Within mBEEF, Na substituting for Ta in Ta2N (space group P-31m) (1 in 18) is found to have a density of states within about 0.4 eV of the Fermi energy of 0.315 states/eV per atom.